First-principles data

Q: What does CCSD(T)//ωB97X-D3(BJ) give for the gas-phase ion-pair formation e⁻ + ScH(iPr)2 → ScH(iPr)⁺ + iPr⁻ + e⁻ (remark: not checked against measurements)?
A: The thermochemical reaction threshold ΔE(0 K) is 8.73 eV.

Task: estimate the r²SCAN+rVV10//rev-vdW-DF2 result for the reaction CH3OH* → CH3* + OH* on Si-terminated HfSi(210) (axes b < c < a) (remark: the same calculation in rev-vdW-DF2 missed its lab check).
Answer: activation energy (Ea) relative to the adsorbed reactant state 1.34 eV and ETS relative to the gas-phase reactant 0.06 eV

Q: What does HSE06 at r²SCAN's lattice give for Al on In's site next to Si on In's site in bixbyite In2O3 (space group Ia-3) (charge +1, C1 symmetry) (remark: the structure may be metastable in r2SCAN; the defect has a further local mode, which wasn't calculated)?
A: The average distance between the defect Si atom and 4 neighboring O atoms is 1.683 Å and the average distance between the defect Al atom and 2 neighboring O atoms is 1.846 Å.

Q: What does GGA-PBEsol give for the band of the C-H stretch of CH bonded to two C and Ru (the higher in wavenumber of 2 such; one mode per cell) at the reacting site after the step Ru(chd)(CO)3 → Ru(chd)(CO)2* + CO (chd = 1,3-cyclohexadiene) on alpha-cristobalite SiO2 (101) surface carrying 4.9 × 10¹⁴ single silanols/cm² (A_cell = 1.6 nm²) (remark: not checked against measurements; the product may have lower forms)?
A: The IR intensity per cell from the dynamic dipole normal to the surface is 1.2 km/mol.

Task: estimate the r²SCAN result for Ba-doped tetragonal (P42/nmc) Hf0.5Zr0.5O2 with Ba on 6.25% of cation sites and compensating vacancies on 3.12% of O sites (in-plane lattice fixed to the polar phase's (111) plane at +2% biaxial strain, most stable orientation of this phase, one Hf15Zr15Ba2O62 special quasirandom structure) (remark: the same calculation in r2SCAN+rVV10 missed its lab check; the polar phase is strongly distorted; the tetragonal cell is distorted, and is tetragonal only on average).
Answer: film energy relative to the polar orthorhombic phase (Pca2_1) film 12.2 meV per formula unit

Task: estimate the r²SCAN result for an N vacancy with added O near the interface of SiO2 on Si3N4 (model 2) (0.0 Å into the amorphous Si3N4 from interface 1) (remark: one site in one model; not checked against measurements).
Answer: ΔE of the passivation reaction with O2 molecules as reference, EF = midgap of a-Si3N4 (ΔE < 0 exothermic) -4.84 eV and energy of the passivation reaction with H2O that releases H2 (negative = exothermic), EF at midgap of amorphous Si3N4 -2.36 eV

Task: estimate the ωB97M-V/C-PCM//B3LYP-D4 result for the Si-Cl cleavage reaction between the OH⁻ anion and halogen-etched silicon in aqueous media (cluster model: Si(SiH3)3-Cl) (1 extra explicit H2O, 1 M etchant, direct path, no adduct) (remark: this method missed its lab check; no saddle was found, so a constrained structure stands in for it; with so few waters the separated reactants lie too high, so the etchant seems too reactive).
Answer: Gibbs energy at 25 °C of the activated complex (forming Si···O, breaking Si···Cl, transfer of H) minus that of the isolated reactants 29.2 kJ/mol

Task: estimate the r²SCAN molecular dynamics result for one impact of a neutral 25 eV Kr atom on bare Cu(111) surface (arriving at 90° to the surface plane, directed at a point 0.1 Å from the highest copper atom, line of approach 0.10 Å from top Cu and 1.36 Å from Cu 2.1 Å down from the top, target at 0 K, depths beneath the host's outermost atom, negative toward the vacuum) (remark: one trajectory, not a mean).
Answer: slab kinetic energy at 584.5 fs 2.95 eV

Task: estimate the r²SCAN-D4/SMD//B3LYP-D4 result for H3O⁺-mediated Si–N hydrolysis in the SiN_x cluster model Si(NH2)3-NH2 in aqueous acid (6 extra explicit H2O, [etchant] = 1 M, associative pathway) (remark: this method missed its lab check; ωB97M-V's Si-N barriers are far below those from measured etch rates).
Answer: Gibbs free energy barrier at 25 °C (largest rise from the reactants or any preceding minimum, including off-path minima) 42.0 kJ/mol and per-bond log10 TST rate (rate in s⁻¹) for 1 M etchant at T = 25 °C 5.4

Task: estimate the HISS + one-dimensional multiphonon theory with HSE06 coupling result for Si on Ga's site next to a vacancy of In in InGaZnO4 (space group P2/m) (with its cations ordered, on the In site with 6 O neighbours at a mean 2.19 Å, net spin 2 μB at charge +2 and 1 μB at charge +1) (remark: the same atoms are lower as another defect; such values missed their lab check badly, and real capture can be far faster).
Answer: σp (direct multiphonon, 300 K, q = +1) 1.6e-18 cm²

Q: What does ωB97M-V//PBE0-D3(BJ) give for the gas-phase reaction MoCl4(NCMe)2 + SiH4 → MoHCl3(NCMe)2 + SiH3Cl (NCMe: acetonitrile) (remark: not checked against measurements)?
A: The Gibbs free energy of reaction at 298 K and 1 bar is 9 kJ/mol, the Gibbs free energy of reaction at 500 K and 1 bar is 3 kJ/mol and the Gibbs free energy of reaction at 700 K and 1 bar is -4 kJ/mol.

Q: What does r²SCAN on r²SCAN+rVV10 geometries give for a surface Zr atom (bonded to 5 O, and to O of the adsorbate; 1.0 Å below the adsorbate-free surface's top heavy atom) beside reacted tBuOH (split into C4H9O (on Zr) and H (on O)) on pristine monoclinic ZrO2(-111) (coverage = 0.75/nm2) (remark: other products may be lower)?
A: The Bader effective charge of zirconium in the ground state is 2.64 e and the Bader charge of Zr with the core hole (hole charge included) is 2.68 e.